Computed values

DFT-PBEsol gives Ti5Ta [P-62m] a formation energy from the elements of 0.06 eV/atom.
DFT-r2SCAN predicts that Pd2Cd5Ag [No. 65] has a formation energy from the elements of -0.25 eV/atom.